First-principles data

adsorbate-free β-Si₃N₄(0001), etch step *NH + HF(g) → F (on 1 Si) + *NH-H (HF splitting its H-F bond; once the site has reacted with 1 HF), 1.50 nm² slab model / r2SCAN+rVV10 (remark: the surface is metastable, as it has a lower form; charges from the smooth valence density) / total Bader charge of the atoms that came from the gas (with the products adsorbed) -0.32 e
clean NiAl(110), surface Ni atom (bonded to 6 Al and 4 Ni, and to B of the adsorbate; 0.1 Å below the adsorbate-free surface's top heavy atom) beside intact adsorbed BCl3, 1.08 nm⁻² coverage / r2SCAN on r2SCAN+rVV10 geometries / Bader charge of Ni (ground state) -1.69 e / Bader charge of Ni (with the core hole, counting its charge) -0.97 e
methyl-terminated amorphous SiO₂ with residual OH (2.8 Si-CH₃ and 1.4 OH per nm²), a model of SiOCH, reaction O-H* + TaCl5 → O-TaCl4* + HCl at a full inhibitor layer of (dimethylamino)trimethylsilane (bound by SiMe3(NMe2) + H* → SiC3H9* + C2H7N; 0.7 per nm²), 1.45 nm² periodic slab, gas held at 10 Pa / transition-state theory on ωB97M-V//r2SCAN+rVV10 (remark: not checked against measurements; one patch of a glass that a learned potential made; the slab may have a lower form; with estimated vibrations) / log10 of the rate constant of the reaction from the adsorbed state in s⁻¹ (400 °C) -2.1
encounter complex in the gas-phase addition reaction of VOCl₃ with N₂H₄ yielding V(NH₂NH)(OH)Cl₃, spin singlet / ωB97M-V//ωB97X-D3(BJ) (remark: not checked against measurements) / enthalpy at 298 K relative to the separated reactants -70.3 kJ/mol